Simulation summary

r2SCAN+rVV10 with HSE06 band edges predicts that NaF(100) [Fm-3m]/MgTe2(100) [Pa-3] has a valence offset (film less substrate) of -3.12 eV and a conduction offset (film less substrate) of 3.97 eV.